DFT results

Q: What does r2SCAN+rVV10 give for 1T-NiTe₂?
A: The density is 7.65 g/cm³, the energy above competing phases is -22 meV/atom, the cohesive energy is 3.52 eV/atom and the states at Fermi level is 0.52 per eV per atom.
Measurements on it find a density of 7.575 g/cm³ (melonite, X-ray density).

Task: estimate the r2SCAN meta-GGA result for AuSb₅Tb₆ (space group C2/m, #12).
Answer: density 8.30 g/cm³, energy above competing phases 82 meV/atom and states at Fermi level 0.52 per eV per atom

Q: What does r2SCAN meta-GGA give for SnTi₂ (space group P6₃/mmc, #194)?
A: The density is 6.52 g/cm³, the energy above competing phases is 13 meV/atom, the cohesive energy is 4.58 eV/atom and the states at Fermi level is 0.26 per eV per atom.

Task: estimate the r2SCAN+U+rVV10 result for AgP₂Se₆V (space group P1, #1).
Answer: density 4.90 g/cm³

Task: estimate the r2SCAN meta-GGA result for NbRh (space group P4/mmm).
Answer: density 10.40 g/cm³, energy above competing phases 0 meV/atom, cohesive energy 6.36 eV/atom and states at Fermi level 0.79 per eV per atom

Task: estimate the r2SCAN+rVV10 result for ordered CdSe₀.₅S₀.₅ (space group P4̄m2, #115).
Answer: density 5.23 g/cm³, energy above competing phases 7 meV/atom and cohesive energy 2.86 eV/atom

Q: What does r2SCAN meta-GGA give for Y3MgCu4 (space group R-3m)?
A: The density is 5.79 g/cm³, the energy above competing phases is 52 meV/atom, the cohesive energy is 3.89 eV/atom and the states at Fermi level is 0.61 per eV per atom.

Q: What does r2SCAN+rVV10 give for ordered AgIn₀.₅Ga₀.₅O₂ (space group P2/m, #10)?
A: The density is 7.32 g/cm³, the energy above competing phases is 27 meV/atom and the cohesive energy is 4.27 eV/atom.

Q: What does r2SCAN meta-GGA give for MgAg2Au (space group I4/mmm)?
A: The density is 10.45 g/cm³, the energy above competing phases is 40 meV/atom, the cohesive energy is 2.98 eV/atom and the states at Fermi level is 0.27 per eV per atom.

Task: estimate the r2SCAN meta-GGA result for YAB (Al₃B₄O₁₂Y).
Answer: density 3.74 g/cm³, energy above competing phases -19 meV/atom and cohesive energy 6.77 eV/atom
When Al3B4O12Y (R32) is measured, the density is 3.72 g/cm³ (huntite type, single crystal).

Task: estimate the r2SCANh result for Li₁₆MnS₃₂Tl₁₅Zn₁₆ (space group P1, #1).
Answer: density 5.25 g/cm³ and energy above competing phases 68 meV/atom

Q: What does r2SCAN meta-GGA give for AlCuHg₂S₄ (space group I4̄2m, #121)?
A: The density is 5.89 g/cm³ and the cohesive energy is 3.09 eV/atom.

Task: estimate the r2SCAN meta-GGA result for AgLa₂OP₂ (space group C2/m, #12).
Answer: density 6.06 g/cm³, energy above competing phases 4 meV/atom and cohesive energy 5.27 eV/atom

Task: estimate the HSE06 hybrid DFT result for CdCu₁₈P₁₈Sr₁₇ (space group P3̄m1, #164).
Answer: density 4.91 g/cm³ and energy above competing phases 17 meV/atom

Task: estimate the r2SCAN+rVV10 result for AgCd2GaSe2S2 (space group Cm).
Answer: density 5.26 g/cm³, energy above competing phases 84 meV/atom and cohesive energy 3.14 eV/atom

Q: What does r2SCAN+U+rVV10 give for AlO₃V (space group R3̄, #148)?
A: The density is 4.51 g/cm³ and the energy above competing phases is 24 meV/atom.

Task: estimate the r2SCAN meta-GGA result for Hf₁₄O₃₂TaZr (space group P1, #1).
Answer: density 9.86 g/cm³, energy above competing phases 15 meV/atom and cohesive energy 7.76 eV/atom

Q: What does r2SCAN+rVV10 give for In₁₅S₈Se₁₆W (space group Cm, #8)?
A: The density is 4.47 g/cm³ and the cohesive energy is 3.44 eV/atom.

Q: What does r2SCAN meta-GGA give for Ni₃Pt₂Sn₄ (space group P3m1, #156)?
A: The density is 11.02 g/cm³, the energy above competing phases is 39 meV/atom, the cohesive energy is 4.61 eV/atom and the states at Fermi level is 0.43 per eV per atom.

Task: estimate the r2SCAN meta-GGA result for RuTa₄ (space group R3̄m, #166).
Answer: density 16.17 g/cm³, energy above competing phases 34 meV/atom, cohesive energy 7.85 eV/atom and states at Fermi level 0.53 per eV per atom

Task: estimate the r2SCAN+rVV10 result for ordered AgGa₀.₅Al₀.₅S₂ (space group I4̄, #82).
Answer: density 4.34 g/cm³, energy above competing phases 1 meV/atom and cohesive energy 3.94 eV/atom

Q: What does r2SCAN meta-GGA give for Cu₄MnSn (space group F4̄3m, #216)?
A: The density is 8.56 g/cm³, the energy above competing phases is 5 meV/atom, the cohesive energy is 3.72 eV/atom and the states at Fermi level is 0.15 per eV per atom.

Q: What does r2SCAN meta-GGA give for Zr5N6 (space group P63/mcm)?
A: The density is 6.30 g/cm³, the energy above competing phases is 106 meV/atom, the cohesive energy is 6.96 eV/atom and the states at Fermi level is 0.19 per eV per atom.

Task: estimate the r2SCAN meta-GGA result for antiperovskite Mn3InN (space group Pm-3m).
Answer: density 7.07 g/cm³, energy above competing phases -21 meV/atom, cohesive energy 3.71 eV/atom and states at Fermi level 0.52 per eV per atom

Task: estimate the r2SCAN+rVV10 result for Ca₃Ga₃N₅ (space group P1̄, #2).
Answer: density 4.42 g/cm³, energy above competing phases 41 meV/atom and cohesive energy 4.51 eV/atom

Q: What does r2SCAN meta-GGA give for Sr3CoSn5 (space group Cmcm) (no spin)?
A: The density is 5.83 g/cm³, the cohesive energy is 3.31 eV/atom and the states at Fermi level is 0.253 per eV per atom.

Task: estimate the r2SCAN+U result for CaF₆Mn₂ (space group I4/mmm, #139).
Answer: density 4.01 g/cm³ and energy above competing phases 29 meV/atom

Q: What does r2SCAN meta-GGA give for Ca₂O₈Pt₃ (space group C2/m, #12)?
A: The density is 7.74 g/cm³, the energy above competing phases is 19 meV/atom and the cohesive energy is 4.90 eV/atom.

Q: What does DFT-LDA give for TaFeSi (space group Pnma)?
A: The density is 11.49 g/cm³, the energy above competing phases is -78 meV/atom and the states at Fermi level is 0.76 per eV per atom.

Q: What does r2SCANh give for Cu₁₁NaO₁₆P₄ (space group Cm, #8)?
A: The density is 4.89 g/cm³ and the energy above competing phases is 102 meV/atom.

Task: estimate the r2SCAN+rVV10 result for CdHg₂STe₂ (space group P3m1, #156).
Answer: density 7.07 g/cm³, energy above competing phases 67 meV/atom and cohesive energy 2.12 eV/atom

Q: What does r2SCAN meta-GGA give for MnNi₇ (space group Fm3̄m, #225)?
A: The density is 8.92 g/cm³, the energy above competing phases is 17 meV/atom, the cohesive energy is 4.56 eV/atom and the states at Fermi level is 0.92 per eV per atom.